Simulation summary

With r2SCAN+rVV10, we obtain for rhombohedral Ca2Rh3Ni (space group R-3m) (+1% uniaxial strain parallel to [1-100]) a theoretical electronic band gap of 0.00 eV.
Calculations on tetragonal Ta3In (space group P4/mmm) with WC yield a theoretical electronic band gap of 0.00 eV.
Calculations on trigonal CsKAsH (space group P3m1) (same cell size and shape as CsKPH) with B1WC yield a theoretical electronic band gap of 1.78 eV.
Calculations on Mo3TiC4 (space group Cmmm) (on the lattice of Nb3TiC4) with HSE06 yield a theoretical electronic band gap of 0.00 eV.